Calculated properties

Within r²SCAN, InSc3Ag2 [P4/mmm] is found to have a computed energy band gap of 0.0 eV.
Within PET-OMat-S (machine-learned potential), BaAg2GeSSe3 [P1] (+2% uniaxial strain along [100]) (remark: without LO-TO splitting) is found to have a highest-frequency Γ mode without LO–TO splitting of 335 cm-1.
Within r²SCAN, rocksalt-derived Mg2NbN3 [C2/m] is found to have a maximum phonon frequency at Γ (simulation cell) of 705.7 cm-1.
PdIn [R-3m] was studied in r²SCAN, where its volume per atom equals 18 Å3/atom.